First-principles data

Ta3TiV2C6 (P3m1, #156), substitutional silicon impurity at the carbon site (Si_C) (site 2 of 6), 1 in 24
functional: r2SCAN+rVV10
remark: doubtful: the cells may differ in a second way, such as a distortion that only some of them made, so their differences needn't come from the stated change
electronic density of states near the Fermi level (within about 0.4 eV): 0.372 states/eV per atom

In4NAs2Sb (R3m, #160), neutral nitrogen-on-arsenic antisite defect (NAs) (site 1 of 2), 32-atom cell
functional: r2SCAN+SOC
electronic density of states near the Fermi level (within about 0.4 eV): 0.130 states/eV per atom

Li2CdCoN2 (Cm, #8)
functional: DFT-PBEsol
electronic density of states near the Fermi level (within about 0.4 eV): 0.499 states/eV per atom
ν (Hill average): 0.319
aggregate compressional wave velocity VP: 4.679 km/s
aggregate shear-wave velocity VS: 2.411 km/s
Debye temperature (elastic): 361.5 K

La2Cu4ZnSi3 (C222), As substituting for Si (4-fold site), 1 in 9
functional: DFT-PBEsol
electronic density of states near the Fermi level (within about 0.4 eV): 0.423 states/eV per atom